Computed values

| compound | symmetry | case | theory | result |
|---|---|---|---|---|
| CuBeSi3As5 | P1 | - | r²SCAN | density 4.44 g/cm^3; decomposition energy ΔEd (compound minus competing phases) 10 meV atom⁻¹; cohesive energy 3.78 eV/atom |
| Y2Si2O7 | Fd-3m | - | r²SCAN | electronic contribution to the dielectric constant from r2SCAN 3.78 |
| TiSi39C40 | Pm | - | HSE | formation energy -0.26 eV/atom |
| ScGaO3 | Pna21 | - | PBEsol, for one domain at 0 K | absolute value of the piezoelectric charge constant d33 along the c axis 1.3 pC/N |
| Be4BaLi2P4 | I4/mmm | temperature: 300 | Boltzmann equation in PET-MAD, on a structure that the potential relaxed and DFT didn't | MLIP-BTE ⟨κ_lat⟩ at 300 K 4.10 W/mK; MLIP-BTE average κ_lat at 300 K with no isotope scattering 4.15 W/mK; mean relative phonon linewidth at 300 K (BTE, machine-learning potential) 3.36 %; κC/(κP + κC) at 300 K (phonon BTE, ML potential) 6.56 %; MLIP-BTE ratio of four-phonon to total scattering for heat-conducting modes at T = 300 K 12.9 %; phonon MFP at 50% of cumulative κL at 300 K from the Boltzmann transport equation with an MLIP 8.0 nm |
| Sn2Mg7Sb2 | Fd-3m | temperature: 300, bands: hse06, carriers: electrons, doping: 19 | r²SCAN's bands fitted to HSE06's (with spin-orbit coupling) | HSE06+SOC band gap of the bands used 0.39 eV |
| Mg(OH)Br | P63mc | (10-10) surface, another cut | r²SCAN+rVV10 | surface energy per unit area 0.65 J/m2 |
| PtNdSe3 | Cmcm | - | r²SCAN | volume per atom 22.1 Å^3/atom |
| HfGe | Pnma | - | r²SCAN | formation energy -0.69 eV/atom |
| Nb5ScC6 | P4/mmm | - | r²SCAN | compression modulus 289 GPa |
| MoTaN | P4/nmm | (001) surface | r²SCAN | electron work function 2.68 eV |
| MoO2H | R3m | - | r²SCAN+U | frequency of the lowest-lying optic mode at the zone centre 422 1/cm |
| W2ZrN4 | Pnnm | - | r²SCAN | magnetic moment per atom 0.00 μB/atom |
| Zr4AlS8 | F-43m | - | r²SCAN+rVV10 | formation energy -1.70 eV/atom |
| Hf6NiN4 | Cmcm | - | r²SCAN | formation energy -1.53 eV/atom |
| Th3YN5 | Cmcm | - | GGA-PBEsol | computed minimum direct energy gap 0.62 eV |